Computed values

the reaction SiCl2OC(CH3)(CHC(CH3)(O))* → acac* + SiCl2* on Ni/Si-terminated NiSi(111), acac: acetylacetonate by RPBE//rev-vdW-DF2 (remark: the surface itself rearranges) -> activation barrier from the adsorbed reactant 0.78 eV
t-phase Hf0.5Zr0.5O2 (space group P42/nmc) with 6.25 cation% Ge, on a (111) polar-phase template at 0% epitaxial strain, in its own energetically favored orientation, one Hf15Zr15Ge2O64 quasirandom configuration by HSE06 on r2SCAN+rVV10 geometries (remark: the same calculation in r2SCAN+rVV10 missed its lab check) -> energy relative to the polar Pca21 film 4.9 meV per formula unit
heavily P-doped 4H-SiC (P6_3mc) with 2.78% substitution on the C sublattice (1.3×10²¹ cm⁻³), ordered array of neutral impurities on hexagonal (h) sites, 4 nearest-neighbor Si, pure host's r2SCAN lattice, local symmetry 3m, spin-orbit coupling neglected by r²SCAN (remark: not checked against measurements; another form is close in energy, and other methods may prefer it) -> band velocity relative to the undoped band's (corrected for the array's band folding, at the Fermi surface) 0.99, spectral weight kept by the unfolded band (at the Fermi surface) 92 %, share of the band on P (at the Fermi surface) 3.4 %, share of the band on the replaced atom before doping (at the Fermi surface) 0.7 %
Y/Ta co-substituted rutile TiO2 (1 Y and 1 Ta per 16 f.u., each replacing one Ti), Cm symmetry, lowest in energy of the configurations tested, zero-stress cell, axes as in ideal rutile (a ≤ b), single domain at constant strain and 0 K by PBEsol (remark: the same calculation in r2SCAN+rVV10 missed its lab check; the rutile cell can't hold a distortion that may lower it; functionals disagree on how polar it is; undoped rutile TiO2 comes out much too soft) -> mean static permittivity 257, static permittivity along a 283, static permittivity along b 283, static permittivity along c 203
non-crystalline InGaZnO4, Zn atom (bonded to 4 O; 3.71 Å from the defect) at interstitial H (charge -1; as H on metal; nearest metals In at 1.9 Å, In at 2.0 Å, Zn at 3.3 Å, Zn at 3.3 Å and Ga at 3.3 Å) by r²SCAN (remark: not checked against measurements; a learned potential made the glass; usually not the lowest form at this charge; without the cell's charged background, about 0.2 eV higher per unit of positive charge; with the core hole its sign may differ) -> initial-state Zn 1s binding-energy shift (relative to its element's mean in the defect-free film) -0.05 eV, initial-state Zn 1s binding-energy shift (relative to the same atom without the defect) -0.13 eV
amorphous Al2O3 with one added Sb atom, charge state +2, EF at midgap, averaged over the lowest-energy site of each cell by r2SCAN+rVV10 on r2SCAN geometries (remark: not checked against measurements; a learned potential made the glass) -> solution energy (against bulk Sb) 3.07 eV, solution energy (against a free Sb atom) 0.28 eV
Rh(CO)2 adsorbed on Rh(211) by r2SCAN+rVV10//rev-vdW-DF2 (remark: the same calculation in rev-vdW-DF2 missed its lab check; the slab's lower magnetic state isn't used) -> formation energy (against Rh(s), CH4(g), H2O(g) and H2(g)) 1.94 eV
an O vacancy with added Cl near the interface of amorphous SiO2 on amorphous InGaZnO4, 1.6 Å into the amorphous SiO2 from interface 1 by HISS (remark: one site in one model; shallow levels aren't counted; includes a wider rearrangement of the stack) -> stable charge across the gap of amorphous InGaZnO4 1 e
a regular O atom near the interface of amorphous HfO2 on amorphous In2O3, 3.7 Å into the amorphous In2O3 from interface 1, total charge +1, reaction: O-H → H on another O, sought towards the channel's middle by r²SCAN (remark: one path at one site in one model; not checked against measurements) -> forward barrier 0.10 eV, reverse barrier 0.57 eV, reaction energy (final less initial state) -0.47 eV
SiH3Cl adsorbed on the clean Cu(111) surface, non-dissociative adsorption, θ = 1.14 nm⁻² by RPBE (remark: the same calculation in r2SCAN+rVV10 missed its lab check; at best metastable, as a reacted form is lower in r2SCAN+rVV10) -> adsorption energy (negative if bound) 0.28 eV
gas-phase dissociative ionization e⁻ + ZrCl4(PMe3) → ZrCl4⁺ + PMe3 + 2 e⁻ by ωB97M-V//ωB97X-D3(BJ) (remark: not checked against measurements) -> thermochemical threshold energy at 0 K 12.32 eV
SiCl2* on Si-terminated TiSi2(021) (C49 phase, cell with a < c < b) by rev-vdW-DF2 (remark: this method missed its lab check on binding energies) -> harmonic free energy of adsorption at 10 Pa (200 °C) -0.82 eV, harmonic free energy of adsorption at 10 Pa (300 °C) -0.56 eV, harmonic free energy of adsorption at 10 Pa (400 °C) -0.31 eV
polar orthorhombic (Pca21) HfO2 with Mg on 3.12% of the cation sites and compensating vacancies on 1.56% of the O sites, (111) film at +2% biaxial strain, one quasi-random Hf31MgO63 cell, uniform polarization reversal through the tetragonal structure by HSE06 on r2SCAN+rVV10 geometries (remark: not checked against measurements; the tetragonal structure is distorted) -> switching barrier 49.6 meV per formula unit
gas-phase dissociation AlCl2(NMe2) → AlCl(NMe2) + Cl by PBE0-D3(BJ)//ωB97X-D3(BJ) (remark: not checked against measurements) -> bond dissociation energy at 0 K 4.96 eV
zircon-type HfSiO4, Si on the Hf site neighboring an O vacancy defect, charge +2, Cs symmetry, local vibrational mode: the highest of 5, mostly of atoms other than the defect's Si, in a phonon gap by RPBE at r2SCAN's lattice (remark: its lab check passed, but had no case like this) -> harmonic wavenumber (96-site cell) 821 cm-1
gas-phase dissociative ionization e⁻ + 2-C4F8 → CF3CFCCF3 + F⁺ + 2 e⁻, parent molecule: (E)-octafluoro-2-butene by PBE0-D3(BJ)//ωB97X-D3(BJ) -> thermochemical threshold energy at 0 K 22.39 eV
NiAl in Pm-3m, unsupported nanowire of diameter 0.91 nm with its axis along [100], made, 16 atoms per unit cell, composition Al8Ni8, T = 300 K, transport along the wire axis by PBEsol on rescaled r2SCAN geometries (remark: not checked against measurements; functionals differ widely on its moments) -> ballistic conductance (Fermi level shifted by -0.2 eV) 9.73 G₀, ballistic conductance (Fermi level shifted by -0.1 eV) 10.5 G₀, ballistic conductance (Fermi level shifted by +0.1 eV) 9.65 G₀, ballistic conductance (Fermi level shifted by +0.2 eV) 8.39 G₀
isolated Cu adatom on W(110) whose top layer contains Pt at a fraction of 1/4 by r2SCAN+rVV10 (remark: not checked against measurements; the added element's arrangement is assumed) -> hopping diffusion barrier in the easiest direction 0.401 eV, barrier for exchange with a surface atom 0.678 eV
polar Pca2₁ HfO2 with cation-site La and anion-site F fractions of 3.12% and 1.56% respectively, stress-free, Hf31LaO63F SQS supercell, one configuration by PBEsol (remark: not checked against measurements) -> lattice constant a 5.242 Å, lattice constant b 5.042 Å, lattice constant c 5.065 Å
a-InGaZnO (In:Ga:Zn = 3:1:1), Ga atom (with a share of the trapped electrons; neighbours O at 1.86, 1.93 and 1.95 Å; nearest metal In at 2.69 Å; 2.95 Å from the defect) at interstitial H (charge -1; as a hydroxyl; nearest metals In at 2.4 Å, In at 2.5 Å, In at 2.9 Å, Ga at 2.9 Å and Ga at 3.3 Å) by LAK ΔSCF on r2SCAN geometries (remark: not checked against measurements; a learned potential made the glass; metals trap two of the electrons, and in HSE06 such forms are almost never as stable as charge +1; without the cell's charged background, about 0.2 eV higher per unit of positive charge) -> core-level Ga 2p binding-energy shift (relative to its element's mean in the defect-free film) -0.28 eV
InF3 (01-12) surface, reaction InH* + F* + H2(g) → InH2* + HF(g) at a top In atom (originally bonded to 6 F), periodic surface cell, 1.17 nm² in area by r2SCAN+rVV10 (remark: not checked against measurements; a state may be metastable) -> reaction energy of the ligand's uptake 0.99 eV
diamond cubic Si in Fd-3m, Co on a lattice site, charge -2, spin 3/2, about Td symmetry, nucleus: Si with 4 Si at 2.36 Å, 5.44 Å from the atom with the most spin, mean of 6 alike by HSE06 (remark: sensitive to the k-mesh; the isotropic part lacks core polarization) -> isotropic ²⁹Si hyperfine coupling a -0.32 MHz, axial ²⁹Si hyperfine coupling b (A∥ = a + 2b) -0.09 MHz
isolated system of one neutral rubidium atom and one neutral rhenium atom, lowest-energy state found, with respect to the isolated atoms by scalar-relativistic LDA (remark: not checked against measurements; lacks spin-orbit coupling, which matters here) -> interaction energy (1.8 Å apart) 6.101 eV, interaction energy (2 Å apart) 2.306 eV, interaction energy (2.2 Å apart) 0.855 eV, interaction energy (2.4 Å apart) -0.032 eV, interaction energy (2.6 Å apart) -0.515 eV, interaction energy (2.8 Å apart) -0.757 eV
rock salt AlN with Zn on 8.33% of the cation sites and Ta on 4.17% of the cation sites, stress-free, one quasi-random Al42Zn4Ta2N48 cell by r²SCAN (remark: the same calculation in r2SCAN+rVV10 missed its lab check) -> energy relative to the wurtzite phase 376.3 meV per formula unit